Simulation summary

[rVV10] In2Te5(I) in Cc, No. 9: CBM effective mass = 0.15 m0
[PET-OMAD-S (machine-learned potential)] Ir2AuZn3 in Cmmm (remark: without LO-TO splitting): highest Γ-point phonon frequency = 220 1/cm
[DFT-PBEsol] TiSi3C4 in P-4m2, No. 115, at 16 GPa: computed minimum direct band gap = 1.209 eV
[PET-OMat-S (machine-learned potential)] InGa4As2Sb3 in R3m, No. 160 (remark: without LO-TO splitting): highest Γ-point phonon frequency = 240 1/cm